The reaction Si-O-H* + Ti(OMe)4 → Si-O-Ti(OMe)3* + MeOH (next cycle's ligand exchange; following O-H* + SiCl4 → O-SiCl3* + HCl and then O-SiCl3* + H2O → O-SiCl2(OH)* + HCl and then O-SiCl2(OH)* + H2O → O-SiCl(OH)2* + HCl and then O-SiCl(OH)2* + H2O → O-Si(OH)3* + HCl; the grafted Si is bonded to one O of the surface) on α-cristobalite SiO₂(101) surface with 4.9 single silanol groups/nm² (1.63 nm² cell) was studied in r2SCAN+rVV10 (remark: charges from the smooth valence density), where its Bader charge of the reacting H atom at the transition state equals 0.65 e and its Bader charge of the reacting Ti atom at the transition state equals 2.28 e.

The reaction O-H* + SnMe(NMe2)3 → O-SnMe(NMe2)2* + HNMe2 (first ligand exchange) on hydroxylated α-Al₂O₃(0001) with 15.3 bridging OH per nm² (1.37 nm² cell) was studied in r2SCAN+rVV10 (remark: charges from the smooth valence density), where its Bader charge of the reacting H atom at the transition state equals 0.58 e, its Bader charge of the reacting Sn atom at the transition state equals 2.06 e and its Bader charge of the reacting N atom at the transition state equals -1.22 e.

Within r2SCAN+rVV10, the reaction O-H* + InMe2(dmp) → O-InMe(dmp)* + CH4 (first ligand exchange; dmp = 3-dimethylaminopropyl) on hydroxylated bixbyite In₂O₃(111) surface with a bridging OH density of 3.4 nm⁻² (1.78 nm² cell) is found to have a Bader charge of the reacting H atom at the transition state of 0.44 e, a Bader charge of the reacting In atom at the transition state of 1.38 e and a Bader charge of the reacting C atom at the transition state of -0.42 e.

Within r2SCAN+rVV10, the reaction O-H* + AlCl3 → O-AlCl2* + HCl (first ligand exchange) on hydroxylated m-HfO₂(1̄11) with 2.3 terminal OH, 2.3 bridging OH and 2.3 H₂O per nm² (1.31 nm² cell) (remark: other bonds change too; charges from the smooth valence density) is found to have a Bader charge of the reacting H atom at the transition state of 0.50 e, a Bader charge of the reacting Al atom at the transition state of 2.47 e and a Bader charge of the reacting Cl atom at the transition state of -0.59 e.